Simulation summary

* MoAu in Pmmn: PBEsol+DMFT maximum PM-phase persistent d-shell moment 0.121 μ_B, highest instantaneous on-site magnetic moment of the d electrons 1.771 μ_B, quasiparticle mass renormalization 1.117
* zincblende MgTe, (001) biaxial strain, ε = -0.8%: PBEsol static refractive index n(0) averaged over directions 2.364, birefringence n∥ − n⊥ relative to the optic axis 0.006